Computed values

A Zn atom (bonded to 5 O; 3.86 Å from the defect) at interstitial H (charge -1; as a hydroxyl; nearest metals Zn at 2.4 Å, Zn at 2.5 Å, Zn at 2.5 Å, Zn at 2.8 Å and Zn at 3.1 Å) in amorphous gallium zinc oxide with an atomic Ga:Zn ratio of 1:5 was studied in LAK on r2SCAN geometries (remark: such values missed their lab check; a learned potential made the glass; it may ionize in a larger cell; metals trap two of the electrons, and in HSE06 such forms are almost never as stable as charge +1), where its ⁶⁷Zn quadrupole coupling constant (C_Q) equals -25.4 MHz.
A Zn atom (neighbours O at 1.88, 2.03 and 2.20 Å; H at 1.56 Å; nearest metal Zn at 2.59 Å; 1.56 Å from the defect) at an O vacancy holding one H (charge -1; as H on metal; the missing O was bonded to 1 In and 3 Zn; nearest metals Zn at 1.6 Å, Zn at 1.9 Å, In at 2.1 Å, Zn at 2.5 Å and Zn at 3.1 Å) in amorphous In-Zn oxide (In:Zn = 1:5) was studied in r²SCAN (remark: such values missed their lab check; a learned potential made the glass; it may ionize in a larger cell; metals trap two of the electrons, and in HSE06 such forms are almost never as stable as charge +1; the sign means little, as η is near 1), where its ⁶⁷Zn quadrupole coupling constant (C_Q) equals 36.0 MHz and its quadrupole asymmetry parameter η equals 0.99.
A Zn atom (bonded to 4 O at 1.91 to 2.09 Å) in amorphous gallium zinc oxide with an atomic Ga:Zn ratio of 1:2 (quenched structure 5, no defects) was studied in LAK on r2SCAN geometries (remark: such values missed their lab check; a learned potential made the glass), where its ⁶⁷Zn quadrupole coupling constant (C_Q) equals -14.2 MHz.
Within HSE06 on r2SCAN geometries, a Zn atom (with a share of the trapped electrons; neighbours O at 1.94 and 2.10 Å; H at 1.89 Å; nearest metal Zn at 2.47 Å; 1.53 Å from the defect) at an O vacancy holding one H (charge -1; as H on metal; the missing O was bonded to 1 In and 3 Zn; nearest metals Zn at 1.5 Å, Zn at 1.9 Å, In at 2.2 Å, Zn at 2.7 Å and Zn at 2.9 Å) in amorphous In-Zn oxide (In:Zn = 1:3) (remark: such values missed their lab check; a learned potential made the glass; it may ionize in a larger cell; metals trap two of the electrons, and in HSE06 such forms are almost never as stable as charge +1) is found to have a ⁶⁷Zn quadrupole coupling constant (C_Q) of -25.7 MHz and a quadrupole asymmetry parameter η of 0.60.
A Zn atom (bonded to 4 O; 2.84 Å from the defect) at interstitial H (charge -1; as H on metal; nearest metals Zn at 1.7 Å, In at 1.8 Å, Zn at 2.7 Å, Zn at 2.8 Å and Zn at 3.0 Å) in amorphous InGaZnO_x (In/Ga/Zn molar ratio 2/1/3) was studied in r²SCAN (remark: such values missed their lab check; a learned potential made the glass; usually not the lowest form at this charge; includes a lasting rearrangement of the glass), where its ⁶⁷Zn quadrupole coupling constant (C_Q) equals 24.3 MHz and its quadrupole asymmetry parameter η equals 0.51.
Within LAK on r2SCAN geometries, a Zn atom (bonded to 5 O; to 4 O without the defect; 3.85 Å from the defect) at an O vacancy (charge +2; the missing O was bonded to 1 In and 3 Zn; nearest metals Zn at 1.6 Å, Zn at 2.2 Å, Zn at 2.2 Å, In at 3.2 Å and In at 3.3 Å) in amorphous indium zinc oxide with an atomic In:Zn ratio of 1:2 (remark: such values missed their lab check; a learned potential made the glass; includes a lasting rearrangement of the glass) is found to have a ⁶⁷Zn quadrupole coupling constant (C_Q) of -22.6 MHz.